## AuCuSn2 (11-20) (space group P-3m1), slab thickness = 4.3 Å
GGA-PBE results
mean distance to the nearest neighbour: 2.641 Å
distance between the film's outermost nuclei: 2.407 Å
shortest distance between two atoms: 2.632 Å

## RuPd2NiGe2 (001) (space group P-4m2), slab thickness = 6.4 Å
GGA-PBEsol results
mean distance to the nearest neighbour: 2.529 Å
distance between the film's outermost nuclei: 4.272 Å
shortest distance between two atoms: 2.490 Å

## InAlPAs (11-20) (space group P3m1), slab thickness = 8.2 Å
GGA-PBE results
mean distance to the nearest neighbour: 2.449 Å
distance between the film's outermost nuclei: 7.101 Å
shortest distance between two atoms: 2.325 Å

## In (001) (space group Im-3m), slab thickness = 9.5 Å
GGA-PBE results
mean distance to the nearest neighbour: 3.235 Å
distance between the film's outermost nuclei: 7.198 Å
shortest distance between two atoms: 3.218 Å

## BaAg2SnSe4 (010) (space group I222), slab thickness = 7.7 Å
GGA-PBE results
mean distance to the nearest neighbour: 2.640 Å
distance between the film's outermost nuclei: 7.011 Å
shortest distance between two atoms: 2.522 Å

## argutite (GeO2), (001) surface plane, slab thickness = 4.4 Å
GGA-PBE results
mean distance to the nearest neighbour: 1.787 Å
distance between the film's outermost nuclei: 3.265 Å
shortest distance between two atoms: 1.762 Å

## ZrTiGe2 (010) (space group Amm2), slab thickness = 7.7 Å
GGA-PBE results
mean distance to the nearest neighbour: 2.697 Å
distance between the film's outermost nuclei: 6.139 Å
shortest distance between two atoms: 2.643 Å

## AuAg (11-20) (space group P-6m2), slab thickness = 8.7 Å
GGA-PBE results
mean distance to the nearest neighbour: 2.817 Å
distance between the film's outermost nuclei: 7.242 Å
shortest distance between two atoms: 2.748 Å

## Ir3Pt (010) (space group Pmmn), slab thickness = 3.8 Å
GGA-PBEsol results
mean distance to the nearest neighbour: 2.593 Å
distance between the film's outermost nuclei: 2.275 Å
shortest distance between two atoms: 2.565 Å

## Zr2Ti2VN5 (010) (space group Imm2), slab thickness = 4.4 Å
GGA-PBEsol results
mean distance to the nearest neighbour: 2.090 Å
distance between the film's outermost nuclei: 2.701 Å
shortest distance between two atoms: 2.047 Å

## Li2TaNbO6 (space group R-3), (11-20) surface, 7.8 Å film
GGA-PBE results
remark: doubtful: the cell's symmetry or starting geometry may have kept it from a lower structure
mean distance to the nearest neighbour: 1.909 Å
distance between the film's outermost nuclei: 7.153 Å
shortest distance between two atoms: 1.778 Å

## Cu3Zn2 (001) (space group Immm), slab thickness = 13.3 Å
GGA-PBE results
mean distance to the nearest neighbour: 2.563 Å
distance between the film's outermost nuclei: 11.77 Å
shortest distance between two atoms: 2.510 Å